Calculated properties

| formula | space group | case | theory | result |
|---|---|---|---|---|
| Ta2SiP | P4mm | on the lattice of W2SiP | r2SCAN+D3(BJ)-ATM | basal-plane ρλ 9.757 10⁻¹⁶ Ω m²; ρλ figure of merit for c-axis transport 24.82 10⁻¹⁶ Ω m² |
| CaRh2AlSi | I4mm | at 5 GPa | PBEsol | DOS within ~0.2 eV of EF 0.422 states/eV per atom |